Simulation summary

Within r²SCAN, Rb$_{2}$ScInI$_{4}$Br$_{2}$ (P$\bar{1}$) is found to have a lowest zone-centre optic mode frequency (negative when imaginary) of 23.46 cm-1, a ⟨ε$_{∞}$⟩ of 4.003 and a long-wavelength index of refraction (isotropic average) of 2.001. Zn$_{8}$Se$_{3}$Te$_{5}$ (P3m1) was studied in GGA-PBEsol, where its theoretical E$_{gap}$ equals 0.51 eV. TiZn$_{2}$ (P$\bar{3}$m1) was studied in r²SCAN, where its D(E) averaged from about 0.2 eV below to about 0.2 eV above E$_{F}$ equals 0.558 states/eV per atom, its direction-averaged Drude plasma frequency equals 3.049 eV, its ab-plane unscreened plasma frequency equals 3.189 eV, its unscreened plasma frequency along c equals 2.746 eV, its direction-averaged ρλ equals 17.22 10⁻¹⁶ Ω m² and its ab-plane ρ × λ equals 15.57 10⁻¹⁶ Ω m². Within PET-OMat-S (machine-learned potential), Ge$_{4}$STe$_{3}$ (C2/m) is found to have a shear modulus (VRH average) of 30.30 GPa, a Young's modulus (Voigt–Reuss–Hill average) of 75.06 GPa, a Poisson's ratio from the Hill-averaged bulk and shear moduli of 0.238, a longitudinal wave velocity of the polycrystalline aggregate of 3.903 km s⁻¹, a transverse wave speed c$_{T}$ in a polycrystalline solid of 2.287 km s⁻¹ and an elastic Debye temperature θ$_{D}$ of 257.3 K. Within PET-OMat-S (machine-learned potential), In$_{4}$N$_{3}$As (Pm) (remark: without LO-TO splitting) is found to have a highest phonon wavenumber at q = 0 (without LO–TO splitting) of 496 cm-1. Within r²SCAN, ScAu$_{2}$Sn (P4/mmm) is found to have an enthalpy of formation of -0.54 eV/atom. Within GGA-PBEsol, Ni2InSb (P-6m2) is found to have a cell volume per atom of 16.8 Å³/atom. Within HSE06+D3(BJ), P2Se3 (P-3m1) (on the lattice of As2Se3) is found to have a theoretical minimum direct band gap of 0.902 eV.